Computed values

Calculations on Ir₂Sb₂SeS (P2₁, No. 4) with HSE06 hybrid DFT yield an alloy formation enthalpy from the P213 parent compounds IrSbSe and IrSbS of 11.84 meV per atom.